{"compound": "WGeSi", "space_group": "I4mm, tetragonal", "method": "PET-OMat-S (machine-learned potential)", "volume per atom [Å³ per atom]": 14.5}
{"compound": "LaZnSbS", "space_group": "P4/nmm, tetragonal", "system": "-3% isotropic strain within the (100) plane", "method": "r2SCAN meta-GGA", "volume per atom [Å³ per atom]": 25.1}